Simulation summary

HSE06 hybrid DFT gives Ruddlesden-Popper BaLa₂Fe₂O₇ a size of the largest magnetic moment inside any iron atomic sphere of 3.94 μ_B. r2SCAN+U gives triclinic Li₃Cr₂(PO₄)₂F₂ in No. 2 an E_above_hull of 36 meV/atom and a ρ of 3.25 g/cm3. r2SCAN meta-GGA predicts that monoclinic ZrTi₄Rh in No. 12 has a largest local spin moment inside an integration sphere of 0.29 μ_B. r2SCAN+rVV10 predicts that orthorhombic Ba₂TbInS₅ in No. 36 has an average electron effective mass of 0.35 m₀.